Simulation summary

| compound | space group | system | functional | result |
|---|---|---|---|---|
| Sn3AlCu4La2 | No. 21 | indium dopant on a tin site (4-fold site), 1 in every 9 substituted | OFR2 | DOS near EF (about ±0.4 eV) 0.406 states/eV per atom |
| V5Cr | Cmmm | neutral V-on-Cr antisite, 24-atom cell | DFT (r2SCAN) | DOS near EF (about ±0.4 eV) 1.371 states/eV per atom |
| La2PtSe | R-3m | Cl substituting for Se, 1 in 7 | OFR2 | DOS near EF (about ±0.4 eV) 0.745 states/eV per atom |
| AlMg2Ca3 | No. 10 | neutral magnesium vacancy (next to 8 Ca and 6 Mg), periodic cell with 48 atoms | DFT (PBEsol) | DOS near EF (about ±0.4 eV) 0.712 states/eV per atom |
| Ga4La3Cl | No. 140 | indium dopant on a gallium site, 1 in every 16 substituted | DFT (r2SCAN) | DOS near EF (about ±0.4 eV) 0.351 states/eV per atom |
| AlPtCoIr | No. 99 | germanium dopant on an aluminum site, Ge doping level: 25% | HISS | DOS near EF (about ±0.4 eV) 0.219 states/eV per atom; spin polarisation of the electronic states near the Fermi level -11.98 %; total magnetization of the cell 10.71 Bohr magnetons; maximum local spin moment 2.553 Bohr magnetons |
| Ga3Y2LaIn3 | No. 38 | - | DFT (r2SCAN) | DOS near EF (about ±0.4 eV) 0.535 states/eV per atom; ΔE_mix vs. P-62m InYGa and P-62m InLaGa 5.402 meV per atom |
| NiCuAl2 | Fm-3m | Zn substituting for Al, 1 in 16 | WC | DOS near EF (about ±0.4 eV) 0.252 states/eV per atom |